Simulation summary

Crystal; System; Method; Remark; Result
SiH2Br(ads) on Mo(111); -; rev-vdW-DF2; some starts fell apart, so it may be short-lived; "net Bader charge of the adsorbate -0.55 e; ΔΦ (after minus before adsorption) at one adsorbate per 1.2 nm² 0.11 eV; upper end of the adsorbate's harmonic vibrational spectrum 2078 1/cm"
CH2OH adsorbed on Rh(111); -; rev-vdW-DF2; -; "net Bader charge of the adsorbate -0.07 e; ΔΦ (after minus before adsorption) at one adsorbate per 1.01 nm² -0.49 eV; upper end of the adsorbate's harmonic vibrational spectrum 3508 1/cm"
Al(acac)(CH3)(ads) on RhAl(110) terminated by a mixed Al/Rh layer; acac: acetylacetonate; rev-vdW-DF2; -; "net Bader charge of the adsorbate -0.52 e; ΔΦ (after minus before adsorption) at one adsorbate per 1.01 nm² -0.69 eV; upper end of the adsorbate's harmonic vibrational spectrum 3034 1/cm"
cyclo-CH2CH2CH2CHCH2CH2CHCH_ads at the Ru(0001) surface; -; rev-vdW-DF2; -; "net Bader charge of the adsorbate -0.50 e; ΔΦ (after minus before adsorption) at one adsorbate per 1.02 nm² -1.35 eV; upper end of the adsorbate's harmonic vibrational spectrum 2977 1/cm"
COH on β-Mo2N(001) with both Mo and N atoms in the terminating layer; -; rev-vdW-DF2; -; "net Bader charge of the adsorbate -1.02 e; ΔΦ (after minus before adsorption) at one adsorbate per 1.08 nm² -0.09 eV; upper end of the adsorbate's harmonic vibrational spectrum 3500 1/cm"
trimethyl(pyrrolidino)silane adsorbed on bare RuO2(110); molecularly adsorbed at 0.85 per nm²; r2SCAN+rVV10; "the slab's magnetism is unchecked; the slab's magnetism is probably much exaggerated; at best metastable, as a reacted form is lower in r2SCAN+rVV10"; "net Bader charge of the adsorbate 0.29 e; Φ(with adsorbate) − Φ(without adsorbate) -1.26 eV; absolute net spin population of the adsorbate from Hirshfeld analysis 0.00 μB"
SiN(C(CH3)(NCH3))(CH3)/δ-Ni2Si(100) (Ni-terminated, cell axes b < a < c); -; rev-vdW-DF2; the surface itself rearranges; "net Bader charge of the adsorbate 0.23 e; ΔΦ (after minus before adsorption) at one adsorbate per 1.05 nm² -1.47 eV; upper end of the adsorbate's harmonic vibrational spectrum 3069 1/cm"
clean p(2×2) Ge(100) with tilted (buckled) surface dimers and adsorbed B2H6; molecularly adsorbed at 0.78 per nm²; r2SCAN+rVV10; at best metastable, as a reacted form is lower in r2SCAN+rVV10; "net Bader charge of the adsorbate 0.00 e; adsorption-induced change in vacuum level, ΔE_vac -0.21 eV"
SiCH3(ads) on Ir(111); -; rev-vdW-DF2; -; "net Bader charge of the adsorbate 1.26 e; ΔΦ (after minus before adsorption) at one adsorbate per 1.03 nm² -0.72 eV; upper end of the adsorbate's harmonic vibrational spectrum 3034 1/cm"
CCN adsorbed on the Si-terminated (112) surface of tetragonal WSi2; -; rev-vdW-DF2; -; "net Bader charge of the adsorbate -2.38 e; ΔΦ (after minus before adsorption) at one adsorbate per 1.24 nm² 0.23 eV; upper end of the adsorbate's harmonic vibrational spectrum 1641 1/cm"
CHF3 adsorbate on a hydroxylated α-Al2O3(0001) surface with a bridging OH coverage of 15.3 per nm²; molecularly adsorbed at 0.73 per nm²; r2SCAN+rVV10; -; "net Bader charge of the adsorbate -0.03 e; adsorption-induced change in vacuum level, ΔE_vac 0.49 eV"
Zr(NMe2)4 adsorbed on Si(100)-(2×1), with one H on each dimer atom; molecularly adsorbed at 0.85 per nm²; r2SCAN+rVV10; -; "net Bader charge of the adsorbate 0.01 e; adsorption-induced change in vacuum level, ΔE_vac -0.22 eV"
H2S on clean Ag(111); molecularly adsorbed at 0.87 per nm²; r2SCAN+rVV10; -; "net Bader charge of the adsorbate 0.09 e; Φ(with adsorbate) − Φ(without adsorbate) -0.40 eV"
H2S adsorbed on the hydroxylated bixbyite Y2O3 (111) surface (3.1 bridging OH nm⁻²); molecularly adsorbed at 0.52 per nm²; r2SCAN+rVV10; at best metastable, as a reacted form is lower in r2SCAN+rVV10; "net Bader charge of the adsorbate -0.08 e; adsorption-induced change in vacuum level, ΔE_vac 0.40 eV"
Ru(EtCp)2 adsorbed on bare α-MoO3(010); molecularly adsorbed at 0.77 per nm²; r2SCAN+rVV10; the gap nearly closes, so it's sensitive to the cell and method; "net Bader charge of the adsorbate 0.70 e; adsorption-induced change in vacuum level, ΔE_vac -2.08 eV; absolute net spin population of the adsorbate from Hirshfeld analysis 0.69 μB"
C2H5 adsorbed on the Al-terminated Al3Ti(110) surface; -; rev-vdW-DF2; -; "net Bader charge of the adsorbate -0.70 e; ΔΦ (after minus before adsorption) at one adsorbate per 1.4 nm² 0.05 eV; upper end of the adsorbate's harmonic vibrational spectrum 2973 1/cm"